{"formula": "tantalum molybdenum carbide Ta2MoC2", "sg": "P4/m, #83", "xc": "r²SCAN", "density [g/cm³]": 12.90, "energy above competing phases [meV/atom]": 68, "cohesive energy [eV/atom]": 7.85, "states at Fermi level [per eV per atom]": 0.34}